DFT results

Ni(111) surface carrying 14.4 adsorbed sulfur atoms per nm², with no termination before adsorption, 0.62 nm² cell
functional: r2SCAN+rVV10
remark: a rebuilt layer, which a real surface needn't reach; from a provisional projection; its electronic state is in doubt
mean ICOHP of the intact back bonds to Ni after the modification (lifted surface Ni bonded to 3 S of the added atoms): -0.66 eV